DFT results

Formula  Space group  Functional  Result
BaCa2Au9  R-3m  DFT-r2SCAN  average Ba Bader charge 1.37 e; average Ca Bader charge 1.45 e; average Au Bader charge -0.48 e
UCo<sub>3</sub>B<sub>2</sub>  P6/mmm, hexagonal  DFT-r2SCAN  compression modulus 241 GPa